## Ta-doped InGaZnO4 (R3m, 25% of Ga sites substituted, 3.1×10²¹ cm⁻³), layered Ga/Zn ordering, periodically repeated neutral impurities, r2SCAN lattice of the pure host crystal, spin-orbit coupling not included
r2SCAN results
remark: not checked against measurements; dopant states pin the Fermi level, so the carrier count is an estimate
mean energy of the second-lowest majority-spin Ta d level in the conduction band (above the valence band edge): 4.53 eV
bottom of the second-lowest majority-spin Ta d level in the conduction band (above the valence band edge): 4.12 eV
top of the second-lowest majority-spin Ta d level in the conduction band (above the valence band edge): 5.06 eV
filling of the second-lowest majority-spin Ta d level in the conduction band: 2 %
share on Ta of the second-lowest majority-spin Ta d level in the conduction band: 61 %